DFT results

monoclinic GeSi2Sn in Pm
functional: PBE
E_form: 0.1 eV per atom

monoclinic Hf2S6Zr in C2/m, 2D sheet, 2 monolayers
functional: GLLB-SC
calculated smallest direct gap: 2.306 eV

Ga2TeSe in R3m, sheet, 3 layers
functional: PBEsol+D3(BJ)+SOC
remark: doubtful
E_vac − E_VBM: 5.2 eV

CsGeBr2Cl in Cm
functional: PET-OMat-S (machine-learned potential)
G_VRH: 5.37 GPa
E_Hill: 13.26 GPa
highest Γ-point phonon frequency of the simulation cell: 233.9 1/cm
energy relative to the composition-weighted average of CsGeCl3 and CsGeBr3 in their R3m forms: 1.127 meV atom⁻¹
VRH Poisson's ratio: 0.235
v_L (polycrystal): 2.081 km/s

tetragonal C5Hf4Ta in I4/m
functional: r2SCAN
density of states within about 0.4 eV of the Fermi energy: 0.162 states/eV per atom

cubic TlCl (thallium monochloride) in Fm-3m, tellurium substitutional on chlorine, 1 in every 16 substituted
functional: PBE
net magnetic moment of the simulation cell (spin only): 0.997 μ_B
maximum local spin moment: 0.301 μ_B

tetragonal Ga2PSb in P-4m2, neutral antimony monovacancy, biaxially strained by +1% in the (001) plane, supercell of 32 atoms, pure-element chemical potentials
functional: PBEsol
formation energy: 2.0 eV

rhombohedral Al2As3Ga3Sb2(11-20) surface in R3m, film 6.2 angstroms in thickness
functional: PBE+D3(BJ)
E_vac − E_VBM: 4.8 eV

orthorhombic Si4TaW in Cmmm, neutral silicon monovacancy (next to 5 Si, 3 Ta and 2 W), 36-atom supercell, elemental reference states
functional: PBEsol
formation energy: 3.3 eV

MgZnSSe in R3m, (11-20) surface, 8.0 Å film
functional: r2SCAN
remark: doubtful: it includes the strain energy of another functional's geometry
specific surface energy: 0.5 J/m^2

tetragonal Hf3N4Zr in P4/mmm, neutral zirconium monovacancy, calculated in a cell of 32 atoms
functional: LAK
density of states within about 0.4 eV of the Fermi energy: 0.246 states/eV per atom

monoclinic Ge3NiPt3Si in Pm
functional: PBEsol
E_form: -0.5 eV per atom